Computed values

Formula  Case  Theory  Remark  Result
the reaction W(CH3)6* + H* → W(CH3)5* + CH4* on W(110)  -  harmonic transition-state theory on RPBE//rev-vdW-DF2  the path may rise further; a lower path, on which other bonds change too, may exist; only an estimate, as no saddle converged; further bonds break past the saddle  log10 of the site-normalized forward rate constant in s⁻¹ at unit coverages, 200 °C 8.3; log10 of the site-normalized forward rate constant in s⁻¹ at unit coverages, 300 °C 9.0; log10 of the site-normalized forward rate constant in s⁻¹ at unit coverages, 400 °C 9.5; log10 of the reverse reaction rate per site in s⁻¹ at unit coverages and 300 °C -15.1
*Ni(PF3)3 → *Ni(PF3)2 + *PF3 on the Al-terminated (10-11) facet of Ni2Al3  -  harmonic transition-state theory on r2SCAN+rVV10//rev-vdW-DF2  the same calculation in rev-vdW-DF2 missed its lab check on barriers; no saddle was found on the path  decadic logarithm of the forward rate coefficient in s⁻¹ at 200 °C 13.0; decadic logarithm of the forward rate coefficient in s⁻¹ at 300 °C 13.1; decadic logarithm of the forward rate coefficient in s⁻¹ at 400 °C 13.1
the reaction CH2C* → CH2* + C* on Ir(100)  -  harmonic transition-state theory on rev-vdW-DF2  this method missed its lab check on barriers  decadic logarithm of the forward rate coefficient in s⁻¹ at 200 °C -1.0; decadic logarithm of the forward rate coefficient in s⁻¹ at 300 °C 1.5; decadic logarithm of the forward rate coefficient in s⁻¹ at 400 °C 3.2; log10 of the reverse reaction rate per site in s⁻¹ at unit coverages and 300 °C 0.1
reaction Ru(hfac)2(CO)2* + O* → Ru(hfac)(CO)2* + CF3C(O)2CHC(CF3)O* on Ru(0001) precovered with 5.0 O per nm²  1.59 nm² cell, hfac: hexafluoroacetylacetonate  harmonic transition-state theory on rev-vdW-DF2  this method missed its lab check on clean surfaces' barriers; only an estimate, as no saddle converged; may be too fast, as any rise to the separated fragments isn't counted  log10 of the site-normalized forward rate constant in s⁻¹ at unit coverages, 200 °C -10.8; log10 of the site-normalized forward rate constant in s⁻¹ at unit coverages, 300 °C -6.5; log10 of the site-normalized forward rate constant in s⁻¹ at unit coverages, 400 °C -3.5
BH3* → BH2* + H* on Mo(110) precovered with 2.7 N(CH3)2/nm²  cell cross-section 1.12 nm^2  harmonic transition-state theory on optB88-vdW//rev-vdW-DF2  the same calculation in rev-vdW-DF2 missed its lab check on clean surfaces' barriers  decadic logarithm of the forward rate coefficient in s⁻¹ at 200 °C 10.7; decadic logarithm of the forward rate coefficient in s⁻¹ at 300 °C 11.3; decadic logarithm of the forward rate coefficient in s⁻¹ at 400 °C 11.6; log10 of the reverse reaction rate per site in s⁻¹ at unit coverages and 300 °C 8.0
the reaction RhCl(PF3)2* → RhCl(PF3)* + PF3* on Rh(111) precovered with 23.5 B per nm²  1.57 nm² cell  harmonic transition-state theory on RPBE//rev-vdW-DF2  the surface itself rearranges; a bond is so stretched that an adsorbate may be little more than its pieces; the layer rearranges into a higher form than its reference, and a lower one may exist; it may split as it lands; the layer has a lower arrangement that the search missed; the barrier may be far too high, as the path may not begin at the reactant's lowest pose; the search may have missed a lower arrangement of the layer; may be too fast, as any rise to the separated fragments isn't counted  decadic logarithm of the forward rate coefficient in s⁻¹ at 200 °C 3.7; decadic logarithm of the forward rate coefficient in s⁻¹ at 300 °C 5.4; decadic logarithm of the forward rate coefficient in s⁻¹ at 400 °C 6.7
RuCl2(CO)3* dissociation to RuCl(CO)3* + Cl* on the (100) face of Al-terminated RuAl carrying 5.6 CH3 per nm²  cell cross-section 1.07 nm^2  harmonic transition-state theory on RPBE//rev-vdW-DF2  the layer rearranges into a higher form than its reference, and a lower one may exist; may be too fast, as any rise to the separated fragments isn't counted  decadic logarithm of the forward rate coefficient in s⁻¹ at 200 °C 4.5; decadic logarithm of the forward rate coefficient in s⁻¹ at 300 °C 5.9; decadic logarithm of the forward rate coefficient in s⁻¹ at 400 °C 6.9
SiF(ads) + H(ads) → HF(ads) + Si(ads) on Co/Si-terminated CoSi2(110)  -  harmonic transition-state theory on r2SCAN+rVV10//rev-vdW-DF2  the same calculation in rev-vdW-DF2 missed its lab check on barriers  log10 of the site-normalized forward rate constant in s⁻¹ at unit coverages, 200 °C -13.6; log10 of the site-normalized forward rate constant in s⁻¹ at unit coverages, 300 °C -8.9; log10 of the site-normalized forward rate constant in s⁻¹ at unit coverages, 400 °C -5.6; log10 of the reverse reaction rate per site in s⁻¹ at unit coverages and 300 °C 8.4
reaction AlH(N(CH3)3)* → Al(N(CH3)3)* + H* on Al/Cu-terminated η2-CuAl(001) (axes b < c < a)  -  harmonic transition-state theory on r2SCAN+rVV10//rev-vdW-DF2  the same calculation in rev-vdW-DF2 missed its lab check on barriers  decadic logarithm of the forward rate coefficient in s⁻¹ at 200 °C 5.4; decadic logarithm of the forward rate coefficient in s⁻¹ at 300 °C 6.8; decadic logarithm of the forward rate coefficient in s⁻¹ at 400 °C 7.8; log10 of the reverse reaction rate per site in s⁻¹ at unit coverages and 300 °C 9.3
SiH3Cl* dissociation into SiH3* and Cl* on Si-terminated TaSi2(10-12) with 6.5 preadsorbed I atoms per nm²  cell cross-section 1.53 nm^2  harmonic transition-state theory on r2SCAN+rVV10//rev-vdW-DF2  the same calculation in rev-vdW-DF2 missed its lab check on clean surfaces' barriers; the surface itself rearranges; an adsorbed state may be short-lived; the barrier may be far too high, as the path may not begin at the reactant's lowest pose; the search may have missed a lower arrangement of the layer  decadic logarithm of the forward rate coefficient in s⁻¹ at 200 °C -8.8; decadic logarithm of the forward rate coefficient in s⁻¹ at 300 °C -5.4; decadic logarithm of the forward rate coefficient in s⁻¹ at 400 °C -3.1
RhCl3* dissociation to RhCl2* and Cl* on the Al/Rh-terminated RhAl(110) surface at a preadsorbed CH3 coverage of 7.9 nm⁻²  cell cross-section 1.01 nm^2  harmonic transition-state theory on RPBE//rev-vdW-DF2  an adsorbed state may be short-lived; may be too fast, as any rise to the separated fragments isn't counted; the reactant is unbound in this method, so this means little  decadic logarithm of the forward rate coefficient in s⁻¹ at 200 °C 10.0; decadic logarithm of the forward rate coefficient in s⁻¹ at 300 °C 10.5; decadic logarithm of the forward rate coefficient in s⁻¹ at 400 °C 10.8
the reaction HCl* → Cl* + H* on Si-terminated NiSi2(111) precovered with 10.4 Si per nm²  1.15 nm² cell  harmonic transition-state theory on optB88-vdW//rev-vdW-DF2  the same calculation in rev-vdW-DF2 missed its lab check on clean surfaces' barriers  decadic logarithm of the forward rate coefficient in s⁻¹ at 200 °C 12.6; decadic logarithm of the forward rate coefficient in s⁻¹ at 300 °C 12.6; decadic logarithm of the forward rate coefficient in s⁻¹ at 400 °C 12.6; log10 of the reverse reaction rate per site in s⁻¹ at unit coverages and 300 °C -1.0; log10 of the probability of reaction per surface impingement from the gas at 300 °C 0.0
SiH3CH3(ads) → CH3(ads) + SiH3(ads) on Si-terminated WSi2(112) (tetragonal phase) precovered with 18.5×10¹⁴ W atoms/cm²  cell cross-section 1.24 nm^2  harmonic transition-state theory on RPBE//rev-vdW-DF2  an adsorbed state may be short-lived; it may split as it lands; the layer is metastable; only an estimate, as no saddle converged; further bonds break past the saddle  decadic logarithm of the forward rate coefficient in s⁻¹ at 200 °C 10.8; decadic logarithm of the forward rate coefficient in s⁻¹ at 300 °C 11.0; decadic logarithm of the forward rate coefficient in s⁻¹ at 400 °C 11.2
reaction SiH3CH3* → CH3* + SiH3* on Si-terminated MnP-type RhSi(011) (axes b < a < c) precovered with 4.4 PF3 per nm²  cell cross-section 1.58 nm^2  harmonic transition-state theory on rev-vdW-DF2  this method missed its lab check on clean surfaces' barriers; only an estimate, as no saddle converged  decadic logarithm of the forward rate coefficient in s⁻¹ at 200 °C -11.2; decadic logarithm of the forward rate coefficient in s⁻¹ at 300 °C -7.2; decadic logarithm of the forward rate coefficient in s⁻¹ at 400 °C -4.4; log10 of the reverse reaction rate per site in s⁻¹ at unit coverages and 300 °C -7.2; log10(sr) at 300 °C, with sr the reactive sticking coefficient without blocking by the layer -20.1
the reaction Cu(P(CH3)3)(Cp)* + H* → Cu(P(CH3)3)* + CpH* on Al/Cu-terminated θ-CuAl2(101)  -  harmonic transition-state theory on optB88-vdW//rev-vdW-DF2  the same calculation in rev-vdW-DF2 missed its lab check on barriers; a bond is so stretched that an adsorbate may be little more than its pieces; only an estimate, as no saddle converged  log10 of the site-normalized forward rate constant in s⁻¹ at unit coverages, 200 °C 5.1; log10 of the site-normalized forward rate constant in s⁻¹ at unit coverages, 300 °C 6.5; log10 of the site-normalized forward rate constant in s⁻¹ at unit coverages, 400 °C 7.4
the reaction CNH* → NH* + C* on Al-terminated NiAl(100)  -  harmonic transition-state theory on optB88-vdW//rev-vdW-DF2  the same calculation in rev-vdW-DF2 missed its lab check on barriers  decadic logarithm of the forward rate coefficient in s⁻¹ at 200 °C 3.3; decadic logarithm of the forward rate coefficient in s⁻¹ at 300 °C 5.1; decadic logarithm of the forward rate coefficient in s⁻¹ at 400 °C 6.3; log10 of the reverse reaction rate per site in s⁻¹ at unit coverages and 300 °C -3.5
Si3H8* dissociation to SiH3SiHSiH3* and H* on the Ni/Si-terminated NiSi(111) surface at a preadsorbed PF3 coverage of 2.6 nm⁻²  cell cross-section 1.16 nm^2  harmonic transition-state theory on optB88-vdW//rev-vdW-DF2  the same calculation in rev-vdW-DF2 missed its lab check on clean surfaces' barriers; an adsorbed state may be short-lived  decadic logarithm of the forward rate coefficient in s⁻¹ at 200 °C 9.1; decadic logarithm of the forward rate coefficient in s⁻¹ at 300 °C 9.7; decadic logarithm of the forward rate coefficient in s⁻¹ at 400 °C 10.2
reaction Ti(N(CH3)2)2Cl2* → Ti(N(CH3)2)Cl2* + N(CH3)2* on Al-terminated γ-TiAl(110) precovered with 6.6 H per nm²  cell cross-section 1.37 nm^2  harmonic transition-state theory on r2SCAN+rVV10//rev-vdW-DF2  the same calculation in rev-vdW-DF2 missed its lab check on clean surfaces' barriers; the energy of spin polarization is rev-vdW-DF2's; the layer rearranges into a lower form than its reference; counts from the reactant's rearranged layer; the slab's lower magnetic state isn't used; may be too fast, as any rise to the separated fragments isn't counted  decadic logarithm of the forward rate coefficient in s⁻¹ at 200 °C 4.3; decadic logarithm of the forward rate coefficient in s⁻¹ at 300 °C 6.0; decadic logarithm of the forward rate coefficient in s⁻¹ at 400 °C 7.2
Al(C2H5)3I(ads) → Al(C2H5)2I(ads) + C2H5(ads) on mixed-terminated (Al/Sc) Al3Sc(111)  -  harmonic transition-state theory on RPBE//rev-vdW-DF2  the barrier may be far too high, as the top wasn't joined to the reactant; no saddle, as the path falls straight to the products  decadic logarithm of the forward rate coefficient in s⁻¹ at 200 °C 4.5; decadic logarithm of the forward rate coefficient in s⁻¹ at 300 °C 5.7; decadic logarithm of the forward rate coefficient in s⁻¹ at 400 °C 6.5
elementary step Ti(CH2)Cl3* → TiCl3* + CH2* over Si/Ti-terminated C54-TiSi2(131) with lattice axes ordered a < b < c  -  harmonic transition-state theory on r2SCAN+rVV10//rev-vdW-DF2  the same calculation in rev-vdW-DF2 missed its lab check on barriers  decadic logarithm of the forward rate coefficient in s⁻¹ at 200 °C 5.9; decadic logarithm of the forward rate coefficient in s⁻¹ at 300 °C 7.1; decadic logarithm of the forward rate coefficient in s⁻¹ at 400 °C 7.9; log10 of the reverse reaction rate per site in s⁻¹ at unit coverages and 300 °C 1.0
the reaction Ta(NH3)Cp2* → Ta(NH2)Cp2* + H* on N-terminated ε-TaN(10-11)  -  harmonic transition-state theory on RPBE//rev-vdW-DF2  -  decadic logarithm of the forward rate coefficient in s⁻¹ at 200 °C 4.7; decadic logarithm of the forward rate coefficient in s⁻¹ at 300 °C 6.1; decadic logarithm of the forward rate coefficient in s⁻¹ at 400 °C 7.1; log10 of the reverse reaction rate per site in s⁻¹ at unit coverages and 300 °C -10.4
Ni(CH3)Cl* + H* → NiCl* + CH4* step on the (111) surface of Ni  -  harmonic transition-state theory on r2SCAN+rVV10//rev-vdW-DF2  the same calculation in rev-vdW-DF2 missed its lab check on barriers; the saddle is only one stage's, and another may be higher; DFT didn't follow the whole path  log10 of the site-normalized forward rate constant in s⁻¹ at unit coverages, 200 °C 7.0; log10 of the site-normalized forward rate constant in s⁻¹ at unit coverages, 300 °C 8.2; log10 of the site-normalized forward rate constant in s⁻¹ at unit coverages, 400 °C 9.0; log10 of the reverse reaction rate per site in s⁻¹ at unit coverages and 300 °C 8.9
SiHCl3* dissociation to SiHCl2* and Cl* on the Co/Si-terminated CoSi(100) surface at a preadsorbed CO coverage of 3.4 nm⁻²  cell cross-section 1.17 nm^2  harmonic transition-state theory on rev-vdW-DF2  this method missed its lab check on clean surfaces' barriers; an adsorbed state may be short-lived; only an estimate, as no saddle converged  decadic logarithm of the forward rate coefficient in s⁻¹ at 200 °C 9.3; decadic logarithm of the forward rate coefficient in s⁻¹ at 300 °C 9.9; decadic logarithm of the forward rate coefficient in s⁻¹ at 400 °C 10.3
SiH2OH* dissociation to SiHOH* and H* on Mo/Si-terminated t-MoSi2(110)  -  harmonic transition-state theory on optB88-vdW//rev-vdW-DF2  the same calculation in rev-vdW-DF2 missed its lab check on barriers  decadic logarithm of the forward rate coefficient in s⁻¹ at 200 °C 5.7; decadic logarithm of the forward rate coefficient in s⁻¹ at 300 °C 7.1; decadic logarithm of the forward rate coefficient in s⁻¹ at 400 °C 8.0; log10 of the reverse reaction rate per site in s⁻¹ at unit coverages and 300 °C 5.5